Computed values

When WRh (space group Pmma, No. 51) is calculated with WC, the density of states within about 0.2 eV of the Fermi level is 0.741 states/eV per atom and the mean Fermi velocity is 4.998 10⁵ m/s. We ran r2SCAN on WMo$_2$O$_8$ (space group P-3m1, No. 164) ((0001) biaxial strain, ε = +3%) and found that its density of states within about 0.4 eV of the Fermi level is 0.307 states/eV per atom. When rock-salt titanium carbide (space group Fm-3m, No. 225) (-0.75% strain applied along the [001] axis) is calculated with HSE06, the density of states within about 0.2 eV of the Fermi level is 0.096 states/eV per atom, the energy relative to the unstrained cell is 0.850 meV/atom and the uniaxial stress, positive in tension is -3.815 GPa. When Pd$_5$In (space group P-62m, No. 189) (at the lattice parameters of Ag$_5$In) is calculated with r2SCAN, the density of states within about 0.2 eV of the Fermi level is 0.839 states/eV per atom, the Drude plasma energy (mean over directions) is 4.252 eV, the Drude plasma energy (in the basal plane) is 4.452 eV, the Drude plasma energy (along c) is 3.821 eV, the resistivity times mean free path, ρλ (mean over directions) is 12.56 10⁻¹⁶ Ω m² and the resistivity times mean free path, ρλ (in the basal plane) is 11.16 10⁻¹⁶ Ω m². We ran HSE06 on WRh$_7$ (space group Fm-3m, No. 225) and found that its lowest optical phonon at the zone centre (negative if imaginary) is 90.91 cm⁻¹. When Mo$_4$Pt$_3$Rh (space group Cmm2, No. 35) is calculated with vdW-DF-cx, the theoretical band gap is 0.00 eV. We ran r2SCAN+D3(BJ)-ATM on Sr4TiSnO8 (space group C2/m) and found that its static dielectric constant is 24.0. When AgCuZnSiSe$_4$ (space group I-4, No. 82) is calculated with rSCAN, the volume is 22.6 Å³ per atom.